r²SCAN+rVV10 predicts that IrBrF2 [C2/m] has an average volume per atom of 17.3 Å3/atom.
r2SCAN predicts that Ag6Au5Sb [Immm] has a Sb 5p PDOS per atom integrated over occupied states of 3.7 and a Sb 5p-band center vs. EF (occupied states) of -3.88 eV.
r²SCAN+rVV10 gives SnAs4Te7 [P-3m1] a formation energy per atom of -0.03 eV per atom.
r²SCAN+U+rVV10 gives KAgMnI4 [I-4] an E above hull of 63 meV/atom, a crystal density of 4.32 g/cm3 and a formation energy E_f calculated with spin–orbit coupling (SOC) of -0.847 eV per atom.
r²SCAN+rVV10 gives Tl2PbThS4 [P2/m] an electron effective mass along an axis tilted 3 degrees from [101] of 0.31 m₀, an effective mass of electrons along the crystallographic b axis of 0.33 m₀ and an electron effective mass along an axis tilted 6 degrees from [10−1] of 0.87 m₀.
r²SCAN+rVV10 gives CsTl2PaI8 [P2/m] an average net Bader charge per Cs atom of 0.84 e, an average net Bader charge per Tl atom of 0.58 e, an average net Bader charge per Pa atom of 2.13 e and an average net Bader charge per I atom of -0.52 e.
r²SCAN shifted to the HSE06 gap predicts that Ag2SnSiS4 [Pmn21] has a theoretical absorption edge offset above Eg of 0.52 eV, a lowest photon energy with direct absorption coefficient α_dir ≥ 10 μm⁻¹ of 3.05 eV, an α_dir(589 nm) of 0.00 per μm and an ideal solar cell efficiency for a 0.5 μm thick absorber with direct absorption only of 4.4 %.
r²SCAN+rVV10 gives C12H13CuN3O6 [P-1] a N 2p PDOS per atom integrated over occupied states of 2.9, an occupied N 2p band center relative to the valence band maximum of -6.31 eV, a H 1s PDOS per atom integrated over occupied states of 0.6, an occupied H 1s band center relative to the valence band maximum of -6.76 eV, a Cu 3d PDOS per atom integrated over occupied states of 9.2 and an occupied Cu 3d band center relative to the valence band maximum of -2.40 eV.
r2SCAN gives Pu3Al [Pm-3m] a first-neighbor distance r(Pu–Al) of 3.28 Å and a nearest-neighbour spacing d(Pu–Pu) of 3.28 Å.
r2SCAN predicts that the 155Gd Mössbauer spectrum of Gd3Si2O6Cl5 [C2/m] has an average isomer shift relative to the SmPd3 source of 0.56 mm/s.
r2SCAN predicts that Eu(BH4)2 [Pbcn] has a shear modulus of 10.3 GPa, an elastic modulus of 26.8 GPa, a transverse contraction ratio of 0.30, a crystal density of 2.87 g/cm3, a bulk modulus B of 22.0 GPa and a universal anisotropic index of 0.37.
r2SCAN gives Ti2MoNi9 [P4/mmm] an unscreened free-carrier plasma energy ħω_p of 2.40 eV, a smallest eigenvalue of the unscreened plasma frequency tensor of 1.45 eV, a lowest plasmon energy ħω_pl of 13.22 eV, an αs (opaque sample) of 36 %, a visible transmittance T_vis at a film thickness of 10 nm of 8 % and a width of the hyperbolic frequency range of 0.00 eV.
r²SCAN shifted to the HSE06 gap gives Ba(NH3)(BH4)2 [Pnma] a lowest photon energy with direct absorption coefficient α_dir ≥ 1 μm⁻¹ of 7.33 eV, a theoretical absorption edge offset above Eg of 0.05 eV, a lowest photon energy with direct absorption coefficient α_dir ≥ 10 μm⁻¹ of 7.64 eV, an α_dir(589 nm) of 0.00 per μm and an ideal solar cell efficiency for a 0.5 μm thick absorber with direct absorption only of 0.0 %.
r²SCAN+U predicts that Y2FeAlO6 [P21/c] has an Y 4d PDOS per atom integrated over occupied states of 1.2, an occupied Y 4d band center relative to the valence band maximum of -2.94 eV, a Fe 3d PDOS per atom integrated over occupied states of 5.6, an occupied Fe 3d band center relative to the valence band maximum of -5.50 eV, an Al 3p PDOS per atom integrated over occupied states of 0.6 and an occupied Al 3p band center relative to the valence band maximum of -3.88 eV.
r2SCAN gives Sr2Au3AlSn4 [P-4m2] a formation energy per atom of -0.54 eV per atom.
r2SCAN predicts that KCu(SO4)2 [P-1] has an average volume per atom of 13.5 Å3/atom.
r²SCAN+rVV10 predicts that C2H2CuN3 [P-1] has a ∂Eg/∂p of -33.8 meV/GPa, a theoretical derivative of the band gap with respect to ln V of 0.80 eV, a theoretical derivative of the smallest direct gap with respect to ln V of 1.45 eV and a bulk modulus B of 23.6 GPa.
r²SCAN+rVV10 predicts that C16H16Se2 [P21/c] has an E above hull of 149 meV/atom, an E_coh per atom of 4.89 eV per atom and a crystal density of 1.91 g/cm3.
r²SCAN+rVV10 predicts that Ba6Ge2NF [P21/c] has a hole mass 18° off the a-axis of 0.63 m₀, a hole effective mass mh* at 18° from the (001) normal of 0.92 m₀ and a hole eff. mass (b direction) of 1.0 m₀.
r2SCAN predicts that Ca4In3Ge4 [C2/m] has an imaginary part of the dielectric constant due to interband transitions at 0.5 eV of 25, an imaginary part of the dielectric constant due to interband transitions at 0.75 eV of 27, an imaginary part of the dielectric constant due to interband transitions at 1 eV of 28, an imaginary part of the dielectric constant due to interband transitions at 1.25 eV of 26, an imaginary part of the dielectric constant due to interband transitions at 1.5 eV of 24 and an imaginary part of the dielectric constant due to interband transitions at 2 eV of 23.
r2SCAN gives NbVRhPt [Pmmm] a maximum spin moment within an atomic sphere of 1.31 μB.
r2SCAN gives AgZn3Ga12 [C2/m] an average net Bader charge per Ag atom of -0.26 e, an average net Bader charge per Zn atom of 0.04 e and an average net Bader charge per Ga atom of 0.01 e.
r2SCAN predicts that Gd3Mg3TlIn2 [P-62m] has a magnetic moment per atom of 0.00 μ_B/atom.
HSE06 predicts that TlNi(BO3)2 [R-3] has a theoretical Eg of 1.71 eV.
r2SCAN predicts that Li2Ag(CO3)2 [P-1] has an electric field gradient Vzz at Li of 0.074 ×10²¹ V/m², a lithium electric field gradient (EFG) asymmetry parameter of 0.98, a Li NQCC (absolute value) of 0.072 MHz, a Li NQR frequency ν_NQR (highest line) of 0.041 MHz, an electric field gradient Vzz at Ag of -5.62 ×10²¹ V/m² and a silver electric field gradient (EFG) asymmetry parameter of 0.23.
r²SCAN+U gives GaCrTaO6 [P42nm] an average net Bader charge per Ga atom of 2.05 e, an average net Bader charge per Cr atom of 2.13 e, an average net Bader charge per Ta atom of 3.06 e and an average net Bader charge per O atom of -1.21 e.
r²SCAN+rVV10 shifted to the HSE06 gap gives RbKCeBr6 [P-31c] a static refractive index n(0) of 1.77, an electronic contribution to the dielectric constant of 3.13, a refractive index at 589 nm of 1.87, a static electronic birefringence of 0.001, a birefringence Δn at 589 nm of 0.005 and a lowest photon energy with direct absorption coefficient α_dir ≥ 1 μm⁻¹ of 2.81 eV.
r²SCAN + SOC gives Cs4KTl3Br8 [R-3m] a r2SCAN-calculated gap including spin-orbit effects of 3.54 eV.
r²SCAN+rVV10 predicts that (H3O)2UF6 [C2/m] has a theoretical Eg of 1.42 eV.
r2SCAN predicts that Y2MgPt3Si4 [P-4m2] has a formation energy per atom of -1.04 eV per atom.
r²SCAN+rVV10 gives NaGa2Br3 [I4/mmm] a formation energy per atom of -0.90 eV per atom.
r2SCAN gives the 99Ru Mössbauer effect in Hf4Ru5Ga [P4/mmm] a mean isomer shift δ with respect to metallic ruthenium of -0.21 mm/s.